Simulation summary

DFT (r2SCAN) run on monoclinic intermetallic Ti4Mo3 in #12, +3% (100) biaxial strain finished: a-axis lattice constant = 9.310 Å, cell length b = 4.604 Å, lattice parameter c = 5.443 Å, theoretical density = 6.873 g/cm^3, average nearest-neighbour interatomic distance = 2.609 Å, smallest first-neighbour distance of molybdenum = 2.556 Å
DFT (PBEsol) run on Fe2Pt7 in P-31m, +1% uniaxial strain along [0001] finished: a-axis lattice constant = 4.731 Å, lattice parameter c = 6.724 Å, theoretical density = 18.82 g/cm^3, average nearest-neighbour interatomic distance = 2.678 Å, smallest first-neighbour distance of iron = 2.676 Å, maximum first-shell Fe–neighbour separation r_max = 2.731 Å
DFT (r2SCAN) run on Au9CuAg2 in Cmmm finished: a-axis lattice constant = 4.018 Å, cell length b = 12.34 Å, lattice parameter c = 8.241 Å, theoretical density = 16.68 g/cm^3, average nearest-neighbour interatomic distance = 2.835 Å
r²SCAN+rVV10 run on Mo4SnS6Se4 in P3m1, at 0.5 GPa finished: a-axis lattice constant = 3.383 Å, lattice parameter c = 29.81 Å, theoretical density = 5.680 g/cm^3, average nearest-neighbour interatomic distance = 2.479 Å, ⟨d⟩ from the Mo site to its 6 NNs = 2.483 Å
r²SCAN+D3(BJ) run on triclinic SnAu2H8 (tin gold hydride) in #2, +1.6% axial strain in the [100] direction finished: a-axis lattice constant = 4.662 Å, cell length b = 4.993 Å, lattice parameter c = 6.084 Å, theoretical density = 6.987 g/cm^3, average nearest-neighbour interatomic distance = 1.733 Å, smallest first-neighbour distance of gold = 1.699 Å
hybrid DFT (HSE06) run on rhombohedral Cs4RbCuSb2 (cesium rubidium copper antimonide) in #166, +2% axial strain in the [1-100] direction finished: a-axis lattice constant = 6.555 Å, lattice parameter c = 29.67 Å, theoretical density = 4.250 g/cm^3, average nearest-neighbour interatomic distance = 3.360 Å, smallest first-neighbour distance of antimony = 2.521 Å, maximum first-shell Sb–neighbour separation r_max = 2.521 Å
DFT (r2SCAN) run on SnGeSi4C4 in Cm, -2.4% biaxial strain in the (010) plane finished: a-axis lattice constant = 16.96 Å, cell length b = 3.317 Å, lattice parameter c = 4.671 Å, theoretical density = 4.613 g/cm^3, average nearest-neighbour interatomic distance = 1.934 Å, smallest first-neighbour distance of germanium = 2.251 Å
DFT (r2SCAN) run on hexagonal Al3Y3AgCuZn in #174 finished: a-axis lattice constant = 7.127 Å, lattice parameter c = 4.117 Å, theoretical density = 5.359 g/cm^3, average nearest-neighbour interatomic distance = 2.761 Å